Nb2MgCaB8 (Immm)
functional: PET-OMat-S (machine-learned potential)
remark: without LO-TO splitting
ω_max(Γ): 815 1/cm

Zn2Hg2CdSe5 (I-4m2), -1% biaxial strain in the (001) plane
functional: Stillinger-Weber (force field)
remark: without LO-TO splitting
ω_max(Γ): 321 1/cm